Computed values

* rutile germania, mercury-on-germanium substitution, charge -1, spin 1/2, about D2h symmetry, nucleus: Hg with 6 O at 2.09 to 2.15 Å, part of the defect and with the most spin: DD-PBE0 on HSE06 geometries spin density integrated over the atom's Voronoi cell 0.314 electrons